Computed values

r2SCAN meta-GGA run on Sr3LaIr8 (space group R3m) finished: average partial charge on strontium by Bader partitioning = 1.32 e, average partial charge on lanthanum by Bader partitioning = 1.55 e, average partial charge on iridium by Bader partitioning = -0.69 e
r2SCAN+rVV10 run on SbI2F6 (space group P-1) finished: average partial charge on antimony by Bader partitioning = 3.39 e, average partial charge on iodine by Bader partitioning = 0.47 e, average partial charge on fluorine by Bader partitioning = -0.72 e
r2SCAN+rVV10 run on Tl3I2Br (space group Immm) finished: average partial charge on thallium by Bader partitioning = 0.62 e, average partial charge on iodine by Bader partitioning = -0.59 e, average partial charge on bromine by Bader partitioning = -0.68 e
r2SCAN+rVV10 run on C3H6N2O (space group I41/a) finished: average partial charge on carbon by Bader partitioning = 0.90 e, average partial charge on hydrogen by Bader partitioning = 0.19 e, average partial charge on oxygen by Bader partitioning = -1.29 e, average partial charge on nitrogen by Bader partitioning = -1.26 e
r2SCAN meta-GGA run on NiGa3 (space group Pnma) finished: average partial charge on nickel by Bader partitioning = -0.57 e, average partial charge on gallium by Bader partitioning = 0.19 e
r2SCAN+rVV10 run on SbF3 (space group Imm2) finished: average partial charge on antimony by Bader partitioning = 2.26 e, average partial charge on fluorine by Bader partitioning = -0.75 e
r2SCAN+rVV10 run on RbPtUSe3 (space group Cmcm) finished: average partial charge on rubidium by Bader partitioning = 0.81 e, average partial charge on platinum by Bader partitioning = -0.37 e, average partial charge on uranium by Bader partitioning = 1.90 e, average partial charge on selenium by Bader partitioning = -0.78 e
r2SCAN+rVV10 run on C20H24Cl2N8Ru (space group I4) finished: average partial charge on ruthenium by Bader partitioning = 1.21 e, average partial charge on carbon by Bader partitioning = 0.43 e, average partial charge on nitrogen by Bader partitioning = -1.29 e, average partial charge on hydrogen by Bader partitioning = 0.08 e, average partial charge on chlorine by Bader partitioning = -0.63 e